Within PBEsol, Y5Cd (P4/mmm) is found to have a DOS near EF (about ±0.4 eV) of 1.399 states/eV per atom, an isotropic shear modulus μ (Hill approximation) of 23.96 GPa, an E_Hill of 61.16 GPa, an elastic stiffness c11 of 76.42 GPa, an elastic stiffness c12 of 20.84 GPa and an elastic stiffness c13 of 38.42 GPa. Within SevenNet-l3i5 (machine-learned potential), the point defect Oᵢ⁰ in BaH₄O₃ (Pmc2₁) (32-atom cell, chemical potentials of the pure elements) is found to have an energy of formation of 0.94 eV. The point defect V_Ni⁰ in Hf₃Ni₄Si₄ (Immm) (33-atom cell, chemical potentials of the pure elements) was studied in LDA (remark: doubtful: it includes the strain energy of another functional's geometry), where its energy of formation equals 2.32 eV. Ga substituting for Zn in Cu4Zn3 (R-3) (1 in 12) was studied in r2SCAN, where its cell parameter a equals 10.90 Å, its lattice parameter c equals 5.028 Å, its average distance from the dopant site to its 8 nearest neighbors equals 2.519 Å and its ΔV/V (per-atom volumes) equals 0.318 %. Bi₃Hf (Cmcm) was studied in r2SCAN, where its cell parameter a equals 4.141 Å, its b equals 10.81 Å, its lattice parameter c equals 10.04 Å, its mass density equals 11.91 g/cm3, its average nearest-neighbor distance equals 3.076 Å and its mean bond length at the Bi site for 3-fold coordination equals 3.123 Å. The point defect Lu_Hf in tetragonal HfO₃Sr (1/6 substitution) was studied in r2SCAN, where its net μ_spin per cell equals 0.981 μB and its largest single-site spin moment (m_max) equals 0.200 μB. AgMn₂Se₄Sn (I4̄2m) was studied in HSE06, where its largest single-site spin moment (m_max) equals 4.347 μB. The point defect Fe_Ti in B2 RuTi (1/16 substitution) was studied in r2SCAN, where its DOS near EF (about ±0.4 eV) equals 0.265 states/eV per atom, its DOS spin polarization near EF equals 3.21 %, its net μ_spin per cell equals 4.546 μB and its largest single-site spin moment (m_max) equals 3.521 μB. Cd substituting for Ga (site 6 of 8) in Ga4P3As (R3m) (1 in 24) was studied in r2SCAN, where its substitution energy E_sub equals 1.56 eV. Within PBEsol, the (100) surface of Li2SnO3 (Cmc21) (15.1 Å film) is found to have a specific surface energy of 0.59 J m-2. The (112̄0) surface of AuPd₂Pt (R3̄m) (d_slab = 11.1 Å) was studied in r2SCAN, where its work function φ equals 4.94 eV. As₃MgP (Pc) was studied in GW (G0W0 from r2SCAN), where its optical transition energy (median) equals 4.582 eV.